Calculated properties

crystal  symmetry  case  functional  remark  formation energy E_f [eV]
Hf3ZrTi2N6  No. 10  neutral C interstitial, 24-atom supercell, referenced to the pure elements  PET-OMAD-S (machine-learned potential)  -  4.4
SiGe5N8  Pm  neutral Ge vacancy (site 1 of 5), 28-atom cell, from the pure elements  DFT-PBEsol  -  9.4
InTe  -  neutral missing Te atom in a sheet, Te-rich limit, 36-atom supercell  DFT-PBEsol  -  2.0
ordered TiSi0.5Ge0.5  No. 11  neutral missing Ti atom (site 4 of 4), 32-atom supercell, referenced to the pure elements  DFT (LDA)  doubtful: it includes the strain energy of another functional's geometry  2.8
ZnSb2O6  No. 136  neutral missing Zn atom, 36-atom supercell, referenced to the pure elements  WC  doubtful: it includes the strain energy of another functional's geometry  6.9
Al6P5N  P31m  neutral Al vacancy (site 3 of 3), 36-atom cell, from the pure elements  PBE+D3(BJ)  doubtful: it includes the strain energy of another functional's geometry  4.6
TaIrCo2  No. 123  neutral missing Ir atom, 32-atom supercell, referenced to the pure elements  SevenNet-0 (machine-learned potential)  -  2.3
wurtzite BP  -  neutral Cu interstitial, B-rich limit, 36-atom supercell  SevenNet-0 (machine-learned potential)  -  2.7
Sn3Ge5  Amm2  neutral Ge vacancy (site 3 of 4), 32-atom cell, Ge-rich  RPBE  doubtful: it includes the strain energy of another functional's geometry  1.3
ordered W0.75Mo0.25Se1.5Te0.5  No. 187  neutral W self-interstitial, 36-atom supercell, referenced to the pure elements  PET-OMat-S (machine-learned potential)  doubtful: it includes the strain energy of another functional's geometry  3.5
Mg5Au  No. 155  neutral missing Mg atom (next to 2 Au and 10 Mg), Mg-rich limit, 24-atom supercell  r2SCAN+rVV10  doubtful: it includes the strain energy of another functional's geometry  0.9
spinel ZnIn2O4  -  neutral F interstitial, 28-atom supercell, referenced to the pure elements  DFT-PBE  doubtful: it includes the strain energy of another functional's geometry  0.9